HSE06 gives AgAuIn$_4$ (P$\bar{3}$m1, #164) (4 + 4 superlattice) an atomic volume of 22.9 Å3/atom.
r²SCAN predicts that SrFeO2 (Cmcm) has a formation energy from the elements of -2.16 eV/atom.
HSE06 predicts that RbKAuP (Ama2, #40) has an effective mass of electrons of 0.36 mₑ.
r²SCAN predicts that LaYCd$_6$ (P4/nmm, #129) (2 + 2 superlattice) (remark: doubtful: it includes the strain energy of another functional's geometry) has a formation energy from the elements of -0.33 eV/atom.